Calculated properties

Crystal & Space group & Case & Theory & Calculated energy band gap [eV] \\
\hline
Sc2SbS & R-3m & in the unit cell of Sc2BiS & GGA-PBEsol & 0.00 \\
Pb2GeCl6 & R-3m & - & MGGAC & 2.81 \\
Lu2S2Te & Immm & - & TPSSh & 2.40 \\
indium monotelluride & - & sheet & HSE06@PBE & 2.07 \\
CrNb2Ti2N5 & R-3m & R-3m ordering, 14% unlike pairs & HISS & 0.00 \\
AuNaRb2H6 & I4/mmm & - & TASK & 2.89 \\
Pt4S & P-421c & - & rev-vdW-DF2 & 0.00 \\
VSrS3 & Pm-3m & in the unit cell of SrSiS3 & PBEsol+SOC & 0.00 \\